Simulation summary

Calculations on a (101)-oriented tetragonal Sm3Si6N11 surface (space group #100) with DFT-r2SCAN yield a surface formation energy of 2.22 J/m².